Compound; Space group; System; Theory; Remark; Result
reaction Al(CH3)2ClF* + TiF3* → Ti(CH3)F3* + Al(CH3)ClF* on the Al-terminated Al3Ti(110) surface; -; -; r2SCAN+rVV10//rev-vdW-DF2; "the same calculation in rev-vdW-DF2 missed its lab check; may include the slab's own magnetism; a lower minimum lies just before the saddle"; activation barrier from the separately adsorbed reactants 1.25 eV
O-precovered Mo(110) (0.5 ML, 3-fold hollows, 2×1 overlayer); -; reaction ZnEt2 → ZnEt* + Et* (dissociative adsorption), 1.12 nm² cell; rev-vdW-DF2//r2SCAN+rVV10; not checked against measurements; "adsorption energy before reaction (negative if bound) -0.97 eV; reaction energy (from the separated reactants to the product) -1.62 eV"
diamond cubic Si; -; point defect Te_Si, charge 0, atom: Si with 3 Si at 2.34 Å and 1 Te at 2.64 Å, 2.6 Å from the defect; PBEsol ΔSCF on r2SCAN geometries; "such values missed their lab check; one k-point can split like atoms by about 0.3 eV; the frozen core may make Si's shifts 10 to 20% too large; less sure, as charge may have moved towards the hole"; core-level Si 2p binding-energy shift (relative to the perfect crystal) 0.33 eV
ZnInGaO4; R3m, No. 160; point defect Ti_Zn; DD-RSH-CAM; "less sure for a partly filled d or f shell; the host's gap may be too wide; this method missed its lab check"; "transition level above valence band (+2/+1) 4.10 eV; transition level below conduction band (+2/+1) 0.37 eV"
elementary step CH3NHCH2CH2* → CH3NHCH2CH* + H* at the Ni/Si-terminated (111) surface of NiSi; -; -; rev-vdW-DF2; this method missed its lab check; activation barrier from the adsorbed reactant 1.58 eV
Sc in place of one Ni atom 2.1 Å below the Al/Ni-terminated NiAl(110) surface; -; -; r2SCAN+rVV10 on rescaled rev-vdW-DF2 geometries; the same calculation in rev-vdW-DF2 missed its lab check on pure metals; "substitution energy (Sc taken from solid Sc, Ni returned to ferromagnetic solid Ni) 1.63 eV; segregation energy (from the like site 4.2 Å deep, negative if this site is favored) -0.52 eV"
gas-phase dissociative ionization e⁻ + SnMe3(SiH3) → SnMe3 + SiH3⁺ + 2 e⁻; -; -; B2GP-PLYP-D3(BJ)//ωB97X-D3(BJ); not checked against measurements; thermochemical threshold energy at 0 K 10.90 eV
67° asymmetrical (-4 7 -1)//(1 -6 13) boundary in C11b-structured WSi2; -; -; PBEsol + SOC + Landauer transport; "the same calculation in r2SCAN missed its lab check on pure metals' clean boundaries; sensitive to the cell, as the crystal has few channels"; "specific resistance 41.5 fΩ m²; mean electron reflection probability (incident from the (-4 7 -1) grain) 84.6 %; mean electron reflection probability (incident from the (1 -6 13) grain) 87.4 %; Landauer conductance per area 0.02073 ×10¹⁵ S/m²"